r2SCAN+U gives BaTi3O7 (R-3m) a density of 5.09 g/cm³. Measurements on BaTi3O7 (phase not stated) find a density of 4.7 g/cm³ (pycnometric).
DFT-r2SCAN predicts that orthorhombic SrRu2Si (Cmcm, No. 63) has a density of 6.91 g/cm³, an energy above competing phases of 187 meV/atom, a cohesive energy of 5.06 eV/atom and a states at Fermi level of 0.64 per eV per atom.
DFT-r2SCAN gives monoclinic VCrGe2 (P2_1, No. 4) (spin polarisation off) a density of 7.57 g/cm³, a cohesive energy of 4.00 eV/atom and a states at Fermi level of 0.78 per eV per atom.
r2SCAN+rVV10 gives orthorhombic PdC (Cmmm, No. 65) a density of 6.39 g/cm³, an energy above competing phases of 1031 meV/atom, a cohesive energy of 5.05 eV/atom and a states at Fermi level of 0.42 per eV per atom.